DFT results

compound  space group  case  functional  computed band gap [eV]
CHN  I4mm, no. 107  under 4 GPa  HSE06+D3  7.67
Au2Cu3NiIn2  Amm2  -  HSE06  0.00
VCo2Si3  R3m, no. 160  [0001] axis strained uniaxially by +0.5%  PBEsol  0.00
ordered Mg2Si0.5Ge0.5O4  F-43m, no. 216  (001) biaxial strain, ε = +1.5%  HSE12s  6.22
PtRu  R-3m, no. 166  -  PBEsol  0.00
Ba2TiGeO6  P4/mmm, no. 123  lattice fixed to that of Ba2ZrGeO6  r2SCAN  1.77
HfRuRhIn  F-43m, no. 216  -  LDA  0.00
Ga4N3P  R3m, no. 160  -  PBEsol  0.00
ordered SnZnTe0.75Se1.25  Cmm2, no. 35  Cmm2 ordering, 42% unlike pairs  rev-vdW-DF2  0.00
NbSn2PtTe7Se  Pm, no. 6  -  r2SCAN  0.00
In2Al4N3Sb3  P3m1, no. 156  -  HSE06  0.00
B2 CoGa  -  (111) biaxial strain, ε = -1.5%  HSE06  0.00
K2CaTiSe4  P-1  P-1 order  HSE06  1.85
Sc2BiSbS6  Cm  -  HSE06+D3(BJ)  1.78
ordered ZnSn0.5Ge0.5As2  Aem2, no. 39  -  HSE06  0.21
Sn2GeS6  P-3m1, no. 164  -  sX-LDA  1.15
RuZn  Pm-3m, no. 221  -  vdW-DF-cx  0.00
SrRuCoO6  P-31m, no. 162  -  HSE06  0.00
PtCo2CuAl4  R-3m, no. 166  lattice fixed to that of NiCo2CuAl4  LAK  0.00
Hf4Mn2Fe3Co3  P-1  -  HSE06  0.00
MnPt5  Cmmm, no. 65  -  r2SCAN  0.00
Pb2HgSTe2  I4/mmm  at 4.5 GPa  HSE06  0.00
TaCuAl  Imma  -  HISS  0.00
Cd3SnTe4  Pm-3m, no. 221  -  r2SCAN  0.00